DFT results

We ran PW91 on YMn₆Sn₂Si₂Ge₂ [#191] (remark: doubtful: it includes the strain energy of another functional's geometry) and found that its YMn₆Sn₄Ge₂–YMn₆Si₄Ge₂ mixing energy (P6/mmm endmembers as reference) is 65.77 meV atom⁻¹.